compound, case, theory, remark, "ΔEB(Se 3d) relative to H2Se(g) (solid from E_VBM of Al0.25Ga0.75N, gas from E_vac) [eV]"
polar-oriented Al0.25Ga0.75N with Si3N4 overlayers, added Se atom (bonded to 2 Si at 2.29 to 2.30 Å and 1 Al at 2.38 Å; 1.4 Å into the amorphous Si3N4 from the interface at the metal face (0001) of Al0.25Ga0.75N) at an N dangling bond (backed by two Si and one Al) with Se in place of the N (charge +2; 1.4 Å into the amorphous Si3N4 from the interface at the metal face (0001) of Al0.25Ga0.75N) in a stack, HSE06 ΔSCF, atoms' shifts narrowly missed their lab check; one small model of the interface; includes a wider rearrangement of the stack; its carriers may lie in a trap of the stack's own; a bond of the stack has broken, -9.21